Crystal & Symmetry & System & Theory & ωp,intra [eV] \\
\hline
MgCu3S8 & C2/m & - & r²SCAN, from the optical spectrum & 3.64 \\
GaMg2B2 & P6_3/mmc & wavelength: 830, thickness: 10 & r²SCAN, from the optical spectrum & 6.32 \\